Simulation summary

α-cristobalite SiO2(101) with 4.9 Si-CH3 per nm², band of the Si-C stretch of CH3 bonded to Si (mixed with the motion of the slab's own bonds; 8 modes per cell), 1.6 nm² cell; r2SCAN+rVV10 (remark: less sure, as it couples to atoms that were held); contribution of the assigned motion to the band: 64 %
hydroxylated α-Al2O3(0001), with 15.3 bridging OH per nm², band of the bend of CH bonded to two C (mixed with the C-C stretch of CH bonded to two C; bend of CH bonded to two C and Hf; the 3rd highest in wavenumber of 7 such; one mode per cell) at the reacting site after the step O-H* + Hf(MeCp)2Me(OMe) → O-Hf(MeCp)2(OMe)* + CH4, 1.4 nm² cell; r2SCAN+rVV10 (remark: the product may have lower forms); contribution of the assigned motion to the band: 27 %
bare Si(100), with buckled dimers (p(2×2)), band of the rock of CH3 bonded to C (mixed with the C-C stretch of CH3 bonded to C; rock of CH3 bonded to N; the 4th highest in wavenumber of 4 such; 2 modes per cell) at the reacting site after the step Hf(NEtMe)4 → Hf(NEtMe)3* + NEtMe*, 1.2 nm² cell; r2SCAN+rVV10 (remark: the product may have lower forms); contribution of the assigned motion to the band: 20 %
hydroxylated m-HfO₂(-111) with 2.3 terminal and 2.3 bridging OH groups per nm², band of the rock of CH3 bonded to Si (mixed with the antisymmetric Si-C stretch of CH3 bonded to Si; the 3rd highest in wavenumber of 3 such; 3 modes per cell) at the reacting site after the step O-H* + SiMe3Cl → O-SiMe3* + HCl, 1.3 nm² cell; r2SCAN+rVV10 (remark: the product may have lower forms); contribution of the assigned motion to the band: 66 %